[RPA@r2SCAN] Sc2SiGe in Pm: ΔH_mix relative to ScSi (Cmcm) and ScGe (Cmcm) = 5.505 meV atom⁻¹